First-principles data

DFT-LDA predicts that GeSiCSn [P3m1] (P = 1 GPa) has a density of states within about 0.2 eV of the Fermi level of 0.180 states/eV per atom.
GGA-PBEsol predicts that TiVO$_{4}$ [Cmmm] (keeping the TiNbO$_{4}$ lattice) has a density of states within about 0.2 eV of the Fermi level of 0.508 states/eV per atom, a spin polarisation near the Fermi level of 99.77 % and a largest spin moment on one atom of 0.795 μB.
GGA-PBE predicts that SrGaAl2Si [P-3m1] (-2% uniaxial strain along [1-100]) has a density of states within about 0.2 eV of the Fermi level of 0.284 states/eV per atom, an energy relative to the unstrained cell of 1.500 meV/atom and a uniaxial stress, positive in tension of -1.053 GPa.
GGA-PBEsol gives a 2D sheet of NbSe$_{2}$ (strained +3.6% along both in-plane axes) a density of states within about 0.2 eV of the Fermi level of 0.944 states/eV per atom, an energy relative to the unstrained cell of 31.66 meV/atom and a mean in-plane stress, positive in tension of 3.989 N/m.
DFT-LDA predicts that In$_{2}$PAs [R$\bar{3}$m] has a density of states within about 0.2 eV of the Fermi level of 0.538 states/eV per atom and a mean Fermi velocity of 7.216 10⁵ m/s.
GGA-PBEsol gives IrCu [R$\bar{3}$m] (keeping the CoCu lattice) a density of states within about 0.2 eV of the Fermi level of 0.927 states/eV per atom and a mean Fermi velocity of 4.313 10⁵ m/s.
AM05 gives PtNi$_{3}$Si$_{4}$ [Pm] (keeping the PtNi$_{3}$Ge$_{4}$ lattice) a density of states within about 0.2 eV of the Fermi level of 0.310 states/eV per atom.
GGA-PBE gives Na$_{2}$MnNiO$_{4}$ [I$\bar{4}$m2] ((100) in-plane biaxial strain of -2.4%, no out-of-plane cell relaxation) a density of states within about 0.2 eV of the Fermi level of 0.247 states/eV per atom, a spin polarisation near the Fermi level of 24.29 % and a largest spin moment on one atom of 3.311 μB.
GGA-PBEsol gives CdSiN2 [P-6m2] a density of states within about 0.2 eV of the Fermi level of 0.458 states/eV per atom and a mean Fermi velocity of 4.055 10⁵ m/s.
GGA-PBEsol predicts that TaNbO$_{4}$ [Cmmm] (P = 3 GPa) has a density of states within about 0.2 eV of the Fermi level of 0.469 states/eV per atom.
GGA-PBEsol gives Li$_{2}$AgVO$_{4}$ [P$\bar{6}$m2] a density of states within about 0.2 eV of the Fermi level of 0.195 states/eV per atom.
GGA-PBEsol predicts that PdO [F-43m] has a density of states within about 0.2 eV of the Fermi level of 1.632 states/eV per atom and a mean Fermi velocity of 3.003 10⁵ m/s.
PBEsol+D3(BJ) gives Li$_{4}$Au$_{2}$SnPb [R3m] (keeping the Li$_{4}$Au$_{2}$GaPb lattice) a density of states within about 0.2 eV of the Fermi level of 0.242 states/eV per atom.
DFT-LDA predicts that WCrP$_{2}$Cl$_{2}$ [P$\bar{6}$m2] has a density of states within about 0.2 eV of the Fermi level of 0.829 states/eV per atom.
GGA-PBEsol predicts that Ni$_{4}$GeSi$_{3}$ [R3] (ε$_{biax}$ = +1% in the (0001) plane) has a density of states within about 0.2 eV of the Fermi level of 0.342 states/eV per atom, an energy relative to the unstrained cell of 1.778 meV/atom and a mean in-plane stress, positive in tension of 2.484 GPa.
DFT-LDA predicts that CaCu5-type SrCu$_{5}$ (ε$_{biax}$ = -3% in the (0001) plane) has a density of states within about 0.2 eV of the Fermi level of 0.455 states/eV per atom, an energy relative to the unstrained cell of 10.38 meV/atom and a mean in-plane stress, positive in tension of -3.901 GPa.